First-principles data

Calculations on S substituting for Rh at the Σ3 (112)[1-10] symmetric tilt grain boundary in RhAl with the CsCl structure (solute coverage of one atom per 0.87 nm²) with RPBE (remark: not checked against measurements) yield a segregation energy at the most stable site, relative to a substitutional site in bulk RhAl (negative = favorable segregation) of -1.20 eV.